PBE surface energies in the Wulff construction gives the AuIn2 (C1) structure at a richness in indium of 0.15 a percentage of exposed {100} facets of 0.000 % and a proportion of the predominant facets of 41.5 %.

Our DFT code (PBE, five facets) gives the ZrN (B1) structure at a richness in nitrogen of 0.75 a percentage of exposed {100} facets of 60.4 %, a Φ_avg of 3.95 eV and a mean surface stress ⟨f⟩ of -0.246 N/m.

VASP (PBEsol) predicts that the CuZn (B2) structure at a richness in zinc of 0.49 has a percentage of exposed {100} facets of 19.9 %, a proportion of the predominant facets of 77.2 %, a spread in electron work function (EWF) of 256 meV and a mean surface stress ⟨f⟩ of 1.32 N/m.